Compound; Space group; Functional; Result
TaNb2Co8Al; Cm; GGA-PBE; "average distance d_avg from Ta to the 12 nearest atoms 2.620 Å; average distance d_avg from Nb to the 12 nearest atoms 2.612 Å"
Mo1 Ta1 W2; #40; r²SCAN; average distance d_avg from Ta to the 12 nearest atoms 2.856 Å